Computed values

Crystal; Symmetry; Theory; Remark; CaCu2Si2N–BaCu2Si2N mixing energy (I4/mmm endmembers as reference) [meV per atom]
BaCaCu4Si4N2; Cmmm; LAK; doubtful: it includes the strain energy of another functional's geometry; 23.93